Simulation summary

formula & system & theory & remark & electron affinity [eV] \\
\hline
GaS & sheet, two layers, turned 180°, S over a hollow & PBE+D3(BJ) & - & 3.88 \\
SnSSe & two-dimensional crystal, bilayer, parallel stacking, Se over Se & revPBE+D3 & doubtful & 5.80 \\
stannic sulfide (SnS$_2$) & two-dimensional crystal, 2L, θ = 180°, S aligned over a deeper S atom & optB88-vdW & - & 5.56 \\
SnSe2 & sheet & PBE+D3(BJ) & - & 5.20 \\
cadmium diiodide (CdI$_2$) & two-dimensional crystal, bilayer, 0° twist, I atop Cd & r2SCAN & - & 3.93 \\
cadmium dichloride (CdCl$_2$) & two-dimensional crystal, 180°-twisted bilayer, Cl-on-Cl stacking & HSE06@PBE & - & 3.76 \\
GaSe & sheet, two layers, turned 180°, Se over Se & PBE+D3(BJ) & - & 3.92 \\
boron nitride (BN) & two-dimensional crystal, double layer, 180° relative rotation, N facing a hollow of the other layer & r2SCAN+rVV10 & - & 1.29 \\
dibismuth triselenide (Bi$_2$Se$_3$) & two-dimensional crystal, 180°-twisted bilayer, Se-on-Se stacking & HSE06 & - & 4.89 \\
SnO2 & sheet, two layers, parallel, O over a deeper O & PBE+D3(BJ) & - & 5.96 \\
molybdenum(IV) telluride (MoTe$_2$) & two-dimensional crystal, bilayer, parallel stacking, Te over Te & MS2 & - & 3.88 \\
indium(II) selenide (InSe) & two-dimensional crystal, bilayer, parallel stacking, Se over Se & PBEsol+D3(BJ) & - & 4.42 \\
PbBi$_2$Te$_4$ & two-dimensional crystal & HSE06 & - & 4.29 \\
MoSeTe & sheet, two layers, turned 180°, Te over a hollow & HSE06 & doubtful & 4.69 \\
Bi$_2$Se$_2$Te & two-dimensional crystal, 180°-twisted bilayer, Se-on-Se stacking & PBE+D3(BJ) & - & 4.72 \\
Bi$_2$SeTe$_2$ & two-dimensional crystal, bilayer, parallel stacking, Te over Te & PBE+D3(BJ) & doubtful & 5.04 \\